DFT results

crystal  space group  case  functional  remark  work function [eV]
Mn4MoV5  P4/mmm  (101) face, 11.3 Å thick film  HSE06  -  3.93
V2MoMn  -  (110) film, about 8 Å thick, with Hf for the outermost Mn  optB86b-vdW  -  4.59
CuCo2Sc4  R-3m  (0001) face, 21.1 Å thick film  r²SCAN+rVV10  -  2.88
Mg6MnGa2  P-62m  (10-10) surface, 20.8 Å film  PBEsol  not the ground state  3.86
Cu4Zn5  I4/mmm  (110) surface, 11.2 Å film  r2SCAN  -  4.50
IrVNbTi  F-43m  (110) face, 13.1 Å thick film  SOGGA  -  4.42
HfNiAs2  -  thin (100)-oriented layer, approximately 10 Å thick, indexed in the ordered unit cell, with P on the outermost As sites  r2SCAN  -  4.61
CrTaB4  P6/mmm  (11-20) face, 6.1 Å thick film  PBEsol  -  5.05
InCuAgHf  F-43m  (110) face, 13.8 Å thick film  HSE06  doubtful: the cells may differ in a second way, such as a distortion that only some of them made, so their differences needn't come from the stated change  4.24
AlGa2Ru3  -  thin (010)-oriented layer, film thickness ~13 Å, {110}-oriented with respect to the parent cubic axes, Ge in place of the outermost Ga  WC  -  4.60
Au2RhSc3  P4/mmm  (110) face, 9.3 Å thick film  PBEsol  -  3.68
MnRb2I6  Fm-3m  (111) face, 12.8 Å thick film  PBEsol  doubtful  5.32